With DFT (r2SCAN), we obtain for a Ga atom (bonded to 5 O; 3.48 Å from the defect) at an O vacancy holding one H (charge +1; as H on metal; the missing O was bonded to 1 In, 2 Ga and 1 Zn; nearest metals Ga at 1.9 Å, Zn at 2.1 Å, In at 2.3 Å, Ga at 2.5 Å and Ga at 2.9 Å) in amorphous InGaZnO4 (remark: not checked against measurements; a learned potential made the glass; without the cell's charged background, about 0.2 eV higher per unit of positive charge; with the core hole its sign may differ) an initial-state Ga 1s binding-energy shift (relative to its element's mean in the defect-free film) of 0.11 eV and an initial-state Ga 1s binding-energy shift (relative to the same atom without the defect) of 0.05 eV.

With ωB97M-V//r2SCAN+rVV10 with a CCSD(T) cluster correction, we obtain for the etch step (*O)3Si(OH) + HCl(g) + H2O(g) → (*O)3SiCl + H2O(g) + H2O(g) (HCl replacing OH, with H2O as the proton's relay) on a-SiO<sub>2</sub> surface, OH coverage 4.1 nm⁻² (at a site where one Si atom starts bonded to O at 1.59, O at 1.61, O at 1.64, O at 1.65 Å, 1.45 nm² cell) (remark: r2SCAN+rVV10 missed its lab check on barriers; a higher saddle may lie on the way; one patch of a glass that a learned potential made; one site of one small amorphous model; the saddle covers only a later part of the step; the saddle covers only part of the step; the surface is metastable, as it has a lower form) a reverse barrier (from the adsorbed products) of 0.47 eV.